Simulation summary

HSE06 gives rhombohedral InAl3As2Sb2 in R3m, rhombohedral an E_f of -0.38 eV/atom.
PET-OMAD-S (machine-learned potential) predicts that trigonal Cd4SSeTe2 in P3m1, trigonal has an E_f of -0.46 eV/atom.